First-principles data

Si (silicon), As-F pair (As_Si–F_i), charge +1, spin 1/2, about Cs symmetry, nucleus: As with 4 Si at 2.39 to 2.42 Å, part of the defect, 2.4 Å from the atom with the most spin by r2SCAN on HSE06 geometries (remark: this charge is never the stable one; probably depends on the cell's size) => ⁷⁵As nuclear quadrupole coupling constant -33.6 MHz, site spin magnetisation (Voronoi-cell integration) 0.044 electrons
elementary step Al(CH3CH(CH2)CH3)2Br* → Al(CH3CH(CH2)CH3)2* + Br* over the Al–Sc-terminated (111) surface of Al3Sc by harmonic transition-state theory on r2SCAN+rVV10//rev-vdW-DF2 (remark: the same calculation in rev-vdW-DF2 missed its lab check on barriers; no saddle, as the path falls straight to the products) => log10 k_fwd (s⁻¹) at 200 °C 12.3, log10 k_fwd (s⁻¹) at 300 °C 12.4, log10 k_fwd (s⁻¹) at 400 °C 12.5, log10 of the reverse reaction rate per site in s⁻¹ at unit coverages and 300 °C 10.4, base-10 logarithm of the reactive sticking coefficient at 300 °C 0.0
H at an interstitial site in amorphous In-Ga oxide (In:Ga = 1:2 at. ratio), H attached to both In (1.81 Å) and Ga (1.90 Å), 2.46 Å from the closest O, charge state q = -1 by r²SCAN (remark: a learned potential made the glass; this method's wavenumbers just missed their lab check) => maximum harmonic vibrational wavenumber of H 1582 cm⁻¹, H Bader charge -0.48 e
amorphous phase of InGaZnO4 (270 K/ps quench), O atom (bonded to 1 In, 1 Ga and 2 Zn; 2.41 Å from the defect) at an O vacancy (charge +2; the missing O was bonded to 2 In and 2 Zn; nearest metals Zn at 1.6 Å, Zn at 1.9 Å, In at 2.5 Å, In at 2.6 Å and Ga at 3.0 Å) by HSE06 on r2SCAN geometries (remark: such values missed their lab check; a learned potential made the glass; includes a lasting rearrangement of the glass) => ¹⁷O quadrupole coupling constant (C_Q) -1.76 MHz
a 3-atom Pd cluster on Cu(111), lowest form found, unreacted with the surface by RPBE (remark: the same calculation in r2SCAN+rVV10 missed its lab check; this method wrongly makes the bulk metal magnetic) => E_form per atom (vs. bulk metal) 0.36 eV
pristine cobalt (0001) substrate, F atom (in F4S; bonded to S; F-S 1.55 Å; one of 2 alike) of reacted SF6 (split into F4S (on Co) and 2 × F (on Co)), areal coverage of 1.19 per square nanometer by r2SCAN ΔSCF on r2SCAN+rVV10 geometries (remark: not checked against measurements; other products may be lower) => F 1s BE shift, initial-state part (adsorbate-free surface WF added, reference: F bonded to S in gas-phase SF6) 0.98 eV
loss of one F atom from adsorbed SiFN(CH3)2 to the surface, forming SiN(CH3)2* and F*, on Si-terminated TiSi2 (C54) (111) by r2SCAN+rVV10//rev-vdW-DF2 (remark: not checked against measurements) => reaction energy at infinite separation of the adsorbed species 0.52 eV
fifth intermediate in the aqueous cleavage of the Si-N bond of SiF3-NHSiH3 (a cluster model of silicon nitride) by NH2OH (by its O), 3 further explicit waters, etchant at 1 mol/L, associative path; at this point: adduct by ωB97M-V/SMD//B3LYP-D4 => Wiberg bond order (WBO) of the silicon–nitrogen bond to the leaving group 0.42, central Si atomic charge (IAO) 1.92 e, IAO-derived partial atomic charge on the N being displaced -0.93 e
amorphous ternary oxide containing indium and gallium in a mole ratio of 1 to 1, O atom (bonded to 2 In and 1 Ga at 1.90 to 2.12 Å), quenched structure 1, no defects by r²SCAN (remark: such values missed their lab check; a learned potential made the glass) => ¹⁷O quadrupole coupling constant (C_Q) 4.56 MHz, electric-field-gradient (EFG) asymmetry η 0.22
step in which adsorbed CH3C(O)NCH2 and adsorbed O react to give adsorbed CH3C(O)NCH and adsorbed OH on Ru(10-15) by rev-vdW-DF2 => C–H distance in the transition state, breaking bond 1.49 angstrom, TS H···O distance (bond formation) 1.18 angstrom, modulus of the imaginary harmonic frequency of the transition structure on a rigid slab 1427 cm⁻¹, q_Bader(ads) at the TS -1.33 e, E_ZPE(TS) − E_ZPE(IS) -0.15 eV
fluorinated (-111) surface of monoclinic ZrO2 with 18.0 F atoms per nm², reaction Zr* + 4 F* + 2 HBr(g) → Zr vacancy + ZrF2Br2(g) + 2 HF(g) at a top Zr atom (originally bonded to already come out onto the surface, 6.4 Å from its site, and has 6 F), on a reconstructed surface, cell area 1.33 nm² by rev-vdW-DF2//r2SCAN+rVV10 (remark: r2SCAN+rVV10 missed its lab check on which materials etch; the surface has many rebuilt forms, and lower ones may exist; the surface is metastable, as it has a lower form) => overall reaction energy per atom removed 2.46 eV
bare anatase TiO2(101), surface Ti atom (bonded to 5 O, and to O of the adsorbate; 0.7 Å below the adsorbate-free surface's top heavy atom; one of 2 alike) beside reacted hexafluoroacetylacetone (enol) (split into C5HF6O2 (on Ti) and H (on O)), coverage 0.86 per nm² by r2SCAN on r2SCAN+rVV10 geometries (remark: other products may be lower; less sure, as electrons probably drifted into a level that the hole pulls down) => Q_Bader of Ti (final state, incl. core-hole charge) 2.10 e
the first intermediate in the aqueous cleavage of the Si-Si bond of SiH-Si across the dimer of a nine-atom cage cut from Si(100) and capped with H (a cluster model of silicon) by F⁻, 3 further explicit waters, etchant at 1 mol/L, associative path; at this point: adduct by B3LYP-D4/C-PCM => Si-Si bond distance (bond to the leaving group) 2.376 angstrom, d(Si–F) of the new bond 1.908 angstrom, bond angle between the newly attached and departing groups 87 deg
a-InGaZnO (In:Ga:Zn = 5:1:3), O atom (bonded to 2 In and 2 Zn; to 3 In and 1 Zn without the defect; 1.59 Å from the defect) at an O vacancy holding one H (charge +1; as H on metal; the missing O was bonded to 3 In and 1 Zn; nearest metals Zn at 1.6 Å, In at 2.1 Å, In at 2.6 Å, Zn at 3.0 Å and In at 3.0 Å) by HSE06 on r2SCAN geometries (remark: such values missed their lab check; a learned potential made the glass) => ¹⁷O quadrupole coupling constant (C_Q) 4.40 MHz
clean Si(001)-2×1, with its top layer of As, reaction Bi (adatom) + As (top layer) → Bi (top layer) + As (adatom) (an adatom's exchange into the top layer), 2.36 nm² cell by HSE06-D3(BJ)//r2SCAN+rVV10 (remark: not checked against measurements) => energy of reaction 0.67 eV, reaction energy to the product, at the best site found 0.57 eV
SrTiO3–BaTiO3 perovskite superlattice with (111) orientation, 3 and 1 cation planes in turn, stress-free, space group Cm, pseudocubic axes a ≤ b ≤ c, single domain at 0 K and fixed strain by GGA-PBEsol (remark: the same calculation in r2SCAN+rVV10 missed its lab check; seems to include a switch that may be irreversible; the cell is polar, so this may be a frozen ferroelectric's response; its symmetry isn't settled; omits the quantum motion that keeps real SrTiO3 non-polar) => out-of-plane dielectric constant between fields of ±1 MV/cm 379, polarization induced by 1 MV/cm (normal to the layers, in the stiffer sense) 26.36 μC/cm², energy density stored at 1 MV/cm (normal to the layers, in the stiffer sense) 4.50 J/cm³, polarization induced by 1 MV/cm (normal to the layers, in the softer sense) 40.54 μC/cm², energy density stored at 1 MV/cm (normal to the layers, in the softer sense) 4.59 J/cm³
N_Se in free-standing monolayer 1T-PtSe2 by dielectric-dependent range-separated hybrid r2SCAN (remark: a charge is only barely stable; such values missed their lab check) => trap level Et − Ev (0/+) 0.05 eV, trap depth Ec − Et (0/+) 2.43 eV, (+1/0) transition level referenced to vacuum -6.40 eV
near-interface W_In in an a-Al2O3/a-In3GaZn2O8 stack, depth in a-In3GaZn2O8 = 0.3 Å, relative to interface 1 by r²SCAN (remark: one site in one model; one charge is only metastable; the glass itself may hold the carrier; the same calculation in HSE06 missed its lab check) => +3/+1 CTL referenced to the VBM of amorphous In3GaZn2O8 2.05 eV, +2/+1 CTL referenced to the VBM of amorphous In3GaZn2O8 1.85 eV
a-SiO2 terminated by OH at an areal density of 4.1 nm⁻², band of the Si-O stretch of O bonded to Hf and Si (the lower in wavenumber of 2 such; one mode per cell) at the reacting site after the step O-H* + O-Hf(C5H5)(NMe2)2* → (O)2Hf(C5H5)(NMe2)* + HNMe2 (earlier: HfCp(NMe2)3 binds at O-H and loses NMe2 as HNMe2), slab model with a cell area of 1.5 nm² by r2SCAN+rVV10 (remark: such values missed their lab check in r2SCAN+rVV10; one small patch, and a learned potential made the glass; the product may have lower forms) => harmonic frequency 931 cm⁻¹, harmonic wavenumber with deuterium substituted for hydrogen 931 cm⁻¹
Cu4Y3Si4 (Immm), r2SCAN-relaxed structure, a < b < c by r2SCAN+SOC => ρ₀λ product along a (constant mean free path approximation) 21.6 ×10⁻¹⁶ Ω m², ρ₀λ product along b (constant mean free path approximation) 30.1 ×10⁻¹⁶ Ω m², ρ₀λ product along c (constant mean free path approximation) 49.9 ×10⁻¹⁶ Ω m², ρ0λ from the directionally averaged conductivity in the constant-mean-free-path approximation 30.1 ×10⁻¹⁶ Ω m²
SiH(CH3)3(ads) → SiH(CH3)2(ads) + CH3(ads) on Mo(110) by harmonic transition-state theory on rev-vdW-DF2 (remark: this method missed its lab check on barriers; it probably has a faster way to split) => log10 k_fwd (s⁻¹) at 200 °C 4.6, log10 k_fwd (s⁻¹) at 300 °C 5.7, log10 k_fwd (s⁻¹) at 400 °C 6.5, log10 of the reverse reaction rate per site in s⁻¹ at unit coverages and 300 °C -8.3, base-10 logarithm of the reactive sticking coefficient at 300 °C -6.4
amorphous ternary oxide containing indium and gallium in a mole ratio of 1 to 5, Ga atom (neighbours O at 1.82, 1.87, 1.90 and 1.92 Å; nearest metal Ga at 2.80 Å; 2.12 Å from the defect) at an O vacancy (charge +2; the missing O was bonded to 3 Ga; nearest metals Ga at 1.7 Å, Ga at 2.1 Å, Ga at 2.2 Å, Ga at 2.4 Å and Ga at 3.2 Å) by r²SCAN (remark: not checked against measurements; a learned potential made the glass; without the cell's charged background, about 0.2 eV higher per unit of positive charge; with the core hole its sign may differ) => ΔEB(Ga 1s, initial state) with respect to the pristine-film Ga average 0.82 eV, ΔEB(Ga 1s, initial state) with respect to the same site in the defect-free cell 0.88 eV
Hf0.5Zr0.5O2:Ce (Pca2₁, Ce on 6.25% of cation sites), 0% biaxial strain relative to the polar phase's (111) plane, lowest-energy orientation for this phase, one Hf15Zr15Ce2O64 SQS cell by r²SCAN (remark: not checked against measurements) => smallest of the three pseudocubic lattice parameters 5.084 angstrom, pseudocubic lattice parameter bpc, with apc ≤ bpc ≤ cpc 5.110 angstrom, largest pseudocubic lattice parameter 5.281 angstrom
(112) slab of tetragonal MoSi2 with one Ru atom substituted at the Mo site 5.0 Å below its Si-terminated surface by rev-vdW-DF2 => signed vertical distance of Ru above the clean slab's top atoms -5.04 angstrom, shift of Ru from its lattice site 0.00 angstrom, nearest Ru–Si separation 2.60 angstrom, nearest Ru–Mo separation 3.16 angstrom, net Bader charge of Ru -0.65 e, maximum host-atom displacement 0.12 angstrom
HfO2 (hafnium oxide) (Pca21), Mo in an interstitial position (Mo_i) by r²SCAN => QTAIM charge of the Mo atom with the defect in the 0 charge state 0.81 e
missing O atom near the interface of amorphous Al2O3 with amorphous InGa3Zn2O8, d = 4.0 Å from interface 1 into a-InGa3Zn2O8, first shell 2 Ga / 1 In by HSE (remark: one site in one model; a nearby site is lower; a lower state of another sort isn't counted; not converged with the cell's size; a lower structure may be missing; this method missed its lab check) => Hubbard U of the defect level, U_eff, with q = +1 as the middle charge state -0.59 eV
interstitial H near the interface of SiO2 on Si(001) under 1.5% biaxial compression, 0.5 Å into the amorphous SiO2 from interface 1, bonded to 1 Si at charge +1, bonded to 1 Si at charge -1, Fermi level at the VBM of Si, against H2 molecules by HISS (remark: one site in one model; not checked against measurements) => defect formation energy in charge state +1 -0.86 eV
aqueous-phase Si–O bond scission via O-attack of NH2OH on the SiO2 model cluster Si(OH)2F-OSiH3, explicit solvation by 3 further H2O, 1 mol dm⁻³ etchant, associative mechanism as an alternative to the lowest route found by ωB97M-V/C-PCM//B3LYP-D4 (remark: this method missed its lab check) => ΔG‡ at 25 °C (maximum rise in G from the reactants or any prior minimum) 91.1 kJ/mol
hydroxylated alpha-Al2O3 (0001) carrying 15.3 × 10¹⁴ bridging OH/cm², band of the Mo-O stretch of O bonded to Al and Mo (one mode per cell) at the reacting site before the step O-MoF5* + H2O → O-MoF4(OH)* + HF (earlier: MoF6 binds at O-H and loses F as HF), slab model with a cell area of 1.4 nm² by GGA-PBEsol (remark: not checked against measurements; rough, from few k-points) => per-cell infrared absorption intensity summed over x and y in the surface plane 1.3 km/mol
Ir adatom on Rh(2 ML)/Ir(111), pseudomorphic by GGA-PBEsol (remark: functionals disagree on its spin; the added element's arrangement is assumed) => shortest adatom–Rh bond length at the global-minimum site 2.38 angstrom, height above the topmost atom of the clean surface at the most stable adsorption site 1.67 angstrom, Bader charge at the most stable site -0.11 e, size of the adatom's Hirshfeld spin moment at its lowest-energy binding site 0.00 Bohr magnetons, E(hcp) − E(fcc) -0.142 eV
amorphous In-Ga-Zn oxide (In:Ga:Zn = 4:2:3), O atom (bonded to 1 In, 1 Ga and 1 Zn; 2.67 Å from the defect) at an O vacancy (charge +2; the missing O was bonded to 2 In, 1 Ga and 1 Zn; nearest metals In at 2.0 Å, Zn at 2.3 Å, Ga at 2.3 Å, In at 2.7 Å and In at 3.4 Å) by LAK on r2SCAN geometries (remark: such values missed their lab check; a learned potential made the glass; the structure isn't a minimum in HSE06) => ¹⁷O quadrupole coupling constant (C_Q) -3.93 MHz
electron-induced heterolytic cleavage GeHBr3 → GeHBr2⁺ + Br⁻ in the gas phase by ωB97M-V//ωB97X-D3(BJ) (remark: not checked against measurements) => reaction threshold energy from thermochemistry at 0 K 7.90 eV